First-principles data

cobalt platinum nickel silicide CoPtNi2Si4 (P2_1/m, #11) by SevenNet-0 (machine-learned potential) (remark: without LO-TO splitting) -> highest zone-center phonon frequency 392 cm-1